1. InAl3Sb4 (P-43m), (110) surface, ending in InAlSb2 over Al2Sb2, from the bulk band edges: DFT-HSE06 electron affinity χ 3.6 eV
2. SrNi2(PO4)2·2H2O (C2/m), (20-1) surface, ending in half a plane of SrNi2 over 2 O, from the bulk band edges: r2SCAN+U electron affinity χ 1.6 eV
3. (110) HgCu2SiTe2Se2 surface (#5), terminated by half a plane of Hg, with Te beneath, from the bulk band edges: DFT-HSE06 electron affinity χ 4.2 eV
4. (001) PdNa2F4 surface (#14), F-terminated, with Na beneath, from the bulk band edges: DFT-r2SCAN electron affinity χ 3.5 eV
5. (101) OsSm3O7 surface (#63), terminated by half a plane of O, with O and O beneath, from the bulk band edges: DFT-r2SCAN (remark: 4f levels left out) electron affinity χ 4.1 eV
6. (201) SnMn2S4 surface (#65), SnMn2S4-terminated, with SnMn2S4 beneath, from the bulk band edges: DFT-r2SCAN electron affinity χ 4.9 eV
7. (10-14) YSr2SbO6 surface (#148), O-terminated, with O and Sr2YSbO2 beneath, from the bulk band edges: DFT-r2SCAN electron affinity χ 1.8 eV
8. (100) PbGaO4B surface (#62), terminated by O (out of 3 O), with B, 2 O (out of 3 O) and O beneath, from the bulk band edges: DFT-HSE06 electron affinity χ 3.4 eV
9. (001) Pr4N2Te3 surface (#62), Te-terminated, with Pr beneath, from the bulk band edges: r2SCAN+rVV10 (remark: 4f levels left out) electron affinity χ 3.3 eV
10. (0001) W2CoLa2Sr2O12 surface (#166), Sr-terminated, with 3 O beneath, from the bulk band edges: r2SCAN+U electron affinity χ 1.9 eV
11. (001) La2(HPO3)3·H2O surface (#15), H-terminated, with O beneath, from the bulk band edges: DFT-HSE06 electron affinity χ 1.0 eV
12. CaZnSbF (P4/nmm), (100) surface, ending in CaZnSbF over CaZnSbF, from the bulk band edges: DFT-HSE06 electron affinity χ 2.8 eV